Computed values

[HSE06] tetragonal Cs2IF [P4/nmm]: computed minimum direct energy gap = 5.07 eV
[r2SCAN+rVV10] trigonal CrAlCoBSe6 [P-3] (remark: the magnetic order is undecided): net magnetization = 0.29 μB/atom
[r2SCAN+rVV10] BiRuTaO7 [P21]: atomic volume = 12.8 Å3/atom
[HSE06+D3] triclinic SCl7I [P1]: computed minimum direct energy gap = 3.06 eV, crystal density = 2.62 g/cm3, E_hull (compound itself excluded from the hull) = 19 meV/atom
[PBEsol+DMFT at 600 K with a fixed double counting] C15 Co2Ti: share of the density of states projected onto magnetic ions at the poorer gap edge in dynamical mean-field theory (0 if there is no gap or a wide band sets it) = 0.00 %
[r2SCAN] ScTiFeCo3GaAl [R3m]: compression modulus = 136 GPa
[r2SCAN+rVV10] hexagonal PtTi3P2 [P-6m2]: net magnetization = 0.00 μB/atom
[r2SCAN] tetragonal Mo4VTiZr2N3 [P4/mmm]: shear modulus = 129 GPa, E = 331 GPa
[r2SCAN] MnPd4 [I4/m]: net magnetization = 0.00 μB/atom
[r2SCAN+rVV10] orthorhombic PdBiLaS5 [Pmc21]: atomic volume = 21.0 Å3/atom
[r2SCAN+U] monoclinic Cu3Lu5O12 [Pc]: compression modulus = 152 GPa
[r2SCAN+rVV10] rhombohedral Co3MnHfSc [R3m]: enthalpy of formation = -0.28 eV per atom
[r2SCAN+rVV10] InAlSnO5 [P2/m]: enthalpy of formation = -2.33 eV per atom
[r2SCAN+rVV10] monoclinic AuSbS3 [C2/m]: crystal density = 5.76 g/cm3, E_hull (compound itself excluded from the hull) = 85 meV/atom, cohesive energy per atom = 3.28 eV per atom, electronic density of states at the Fermi level N(EF) = 0.08 per eV per atom
[r2SCAN+rVV10] tetragonal SnBeN2 [I-42d]: computed electronic band gap = 1.70 eV
[r2SCAN] Ga8GeAs6Te [F-43m]: crystal density = 5.30 g/cm3, E_hull (compound itself excluded from the hull) = 24 meV/atom, cohesive energy per atom = 3.26 eV per atom
[r2SCAN] trigonal MnCuNaSe2 [P3m1]: shear modulus = 21 GPa, E = 55 GPa
[r2SCAN] Ti3WN6 [C2/m]: crystal density = 6.21 g/cm3, cohesive energy per atom = 6.21 eV per atom, electronic density of states at the Fermi level N(EF) = 0.058 per eV per atom
[r2SCAN] Ir2Si3 [Pnma]: enthalpy of formation = -0.64 eV per atom
[r2SCAN] trigonal ordered Sc0.4Ga0.6N [P3m1], non-spin-polarized: enthalpy of formation = -1.20 eV per atom
[r2SCAN] Eu3Cu2Se4 [R-3m]: atomic volume = 24.0 Å3/atom
[HSE06] monoclinic OsYO4 [P21/c]: net magnetization = 0.00 μB/atom
[r2SCAN] triclinic RuCu2O6 [P-1]: atomic volume = 15.2 Å3/atom
[r2SCAN+rVV10] monoclinic Ni2N3O3F7 [Cm]: net magnetization = 0.00 μB/atom